[LAK on r²SCAN geometries] α-Ga2O3 (R-3c) with W/(W+Ga) = 6.25% (2.6×10²¹ cm⁻³), periodic charge-neutral doping, pristine r2SCAN lattice constants, SOC not included (remark: not checked against measurements; other states lie between the host-like edges): computed energy gap change due to doping, between the band edges of host character = 0.257 eV
[TASK on r²SCAN geometries] diamond-structure Si (Fd-3m) in which O replaces 1.56% of the atoms (N_O = 7.7×10²⁰ cm⁻³), neutral dopant superlattice, r2SCAN cell parameters of the undoped host, mm2 (C_2v) symmetry at the dopant, SOC excluded (remark: not checked against measurements; other states lie between the host-like edges): computed energy gap change due to doping, between the band edges of host character = 0.114 eV
[TASK on r²SCAN geometries] bulk InAs (F-43m) in which 1.56% of the indium sites are occupied by aluminum (impurity density 2.8×10²⁰ cm⁻³), neutral dopant repeated periodically, cell clamped at the dopant-free r2SCAN+rVV10 lattice, SO coupling ignored (remark: the same calculation in HSE06 missed its lab check): computed energy gap change due to doping, between the band edges of host character = 0.021 eV
[r²SCAN] AlP (F-43m) with Te on 1.56% of the P sites (3.8×10²⁰ cm⁻³), periodic array of neutral dopants, at the undoped r2SCAN lattice, no spin-orbit coupling (remark: the same calculation in HSE06 missed its lab check): computed energy gap change due to doping, between the band edges of host character = -0.015 eV
[LAK on r²SCAN geometries] BP (space group F-43m) doped with Se to 1.3×10²¹ cm⁻³ (3.12% substitution of P), periodic charge-neutral doping, pristine r2SCAN lattice constants, SOC not included (remark: the same calculation in HSE06 missed its lab check): computed energy gap change due to doping, between the band edges of host character = -0.021 eV
[LAK on r²SCAN geometries] Ge (Fd-3m) with S on 1.56% of the Ge sites (6.8×10²⁰ cm⁻³), periodic array of neutral dopants, at the undoped r2SCAN lattice, no spin-orbit coupling, conduction band edge taken at L (remark: not checked against measurements; its carriers are neither clearly free nor bound): computed energy gap change due to doping, between the band edges of host character = -0.023 eV
[HSE06 on r²SCAN+rVV10 geometries] Br-substituted γ-InSe (R3m, 3.12% Br on the Se site, 5.3×10²⁰ cm⁻³), bulk layered host, neutral dopant superlattice, site next to 3 In on the +z side of its layer, pristine r2SCAN+rVV10 lattice constants, dopant site symmetry 3m, without spin-orbit coupling (remark: this method missed its lab check; another form is close in energy, and other methods may prefer it): computed energy gap change due to doping, between the band edges of host character = -0.029 eV
[TASK on r²SCAN geometries] heavily titanium-doped 3C-SiC (F-43m, doping concentration 1.5×10²¹ cm⁻³, 3.12% Si-site substitution), periodic charge-neutral doping, pristine r2SCAN lattice constants, SOC not included (remark: the same calculation in HSE06 missed its lab check): computed energy gap change due to doping, between the band edges of host character = 0.108 eV
[TASK on r²SCAN geometries] GaAlAs2 (space group P-4m2) in which Zn replaces 6.25% of the Al atoms (6.8×10²⁰ cm⁻³), ordered alloy, periodically repeated neutral dopants, lattice constants fixed at the undoped r2SCAN values, no SOC (remark: the same calculation in HSE06 missed its lab check): computed energy gap change due to doping, between the band edges of host character = -0.061 eV
[LAK on r²SCAN geometries] In2O3 (Ia-3) doped with hafnium to 4.8×10²⁰ cm⁻³ (1.56% of the indium sites), periodic neutral impurity centers of point group 2, first coordination shell of 6 O, pristine r2SCAN lattice vectors, non-SOC calculation (remark: the same calculation in HSE06 missed its lab check; another form is close in energy, and other methods may prefer it): computed energy gap change due to doping, between the band edges of host character = 0.039 eV
[LAK on r²SCAN+rVV10 geometries] 2H-WSe2 (P63/mmc) with V on 12.5% of the W sites (2.0×10²¹ cm⁻³), bulk layered crystal, periodic array of neutral dopants, at the undoped r2SCAN+rVV10 lattice, no spin-orbit coupling (remark: the same calculation in HSE06 missed its lab check): computed energy gap change due to doping, between the band edges of host character = -0.142 eV
[TASK on r²SCAN geometries] GaAlAs2 (space group P-4m2) in which Si replaces 6.25% of the Al atoms (6.8×10²⁰ cm⁻³), ordered alloy, periodically repeated neutral dopants, lattice constants fixed at the undoped r2SCAN values, no SOC (remark: the same calculation in HSE06 missed its lab check): computed energy gap change due to doping, between the band edges of host character = -0.034 eV